{"compound": "pyrite-type GeO2", "method": "MS2", "remark": "doubtful: it includes the strain energy of another functional's geometry", "energy relative to the rutile structure [meV/atom]": 213.4}
{"compound": "anatase (TiO2)", "method": "DFT-PBEsol", "energy relative to the rutile structure [meV/atom]": -19.84}
{"compound": "α-PbO2-type ZnF2", "method": "DFT (r2SCAN)", "energy relative to the rutile structure [meV/atom]": 2.35}
{"compound": "gamma-MgH2", "space_group": "Pbcn", "system": "started as Pca21", "method": "LDA (VWN)", "remark": "doubtful: it includes the strain energy of another functional's geometry", "energy relative to the rutile structure [meV/atom]": -2.45}
{"compound": "rutile MgF2", "space_group": "P42/mnm, No. 136", "system": "relaxed from the Pnnm structure", "method": "DFT-PBE", "energy relative to the rutile structure [meV/atom]": 0.000}
{"compound": "fluorite RuO2", "method": "DFT-PBE", "remark": "doubtful: it includes the strain energy of another functional's geometry", "energy relative to the rutile structure [meV/atom]": 207.4}
{"compound": "HfO2 (hafnium oxide)", "space_group": "P3221, No. 154", "method": "SevenNet-l3i5+D3(BJ) (machine-learned potential)", "remark": "doubtful", "energy relative to the rutile structure [meV/atom]": 367.2}
{"compound": "IrO2", "space_group": "Pa-3", "method": "WC", "remark": "doubtful: it includes the strain energy of another functional's geometry", "energy relative to the rutile structure [meV/atom]": 71.68}
{"compound": "beta-PtO2", "space_group": "Pnnm", "method": "SevenNet-l3i5 (machine-learned potential)", "energy relative to the rutile structure [meV/atom]": -22.00}